First-principles data

According to r²SCAN, CdSrICl3 in R3m has an enthalpy of formation of -1.8 eV/atom.
At the HSE06 level, Sn5SSe2Te2 in R3m shows an enthalpy of formation of -0.3 eV/atom.